Cl₆Li₂Te (P3̄1m), nanosheet, 2-layer by rVV10 => electron affinity (EA) 4.81 eV
Cl₅CoCs₃ (I4/mcm) by r2SCAN+rVV10 => maximum spin magnetic moment on a single atom 2.557 μ_B [lab value: ordered moment = 3.2 μB (tetragonal, for Co, neutron diffraction)]